| crystal | space group | functional | remark | top optical phonon [cm⁻¹] |
|---|---|---|---|---|
| P$_2$TeSe | No. 166 | SevenNet-0 (machine-learned potential) | without LO-TO splitting | 230 |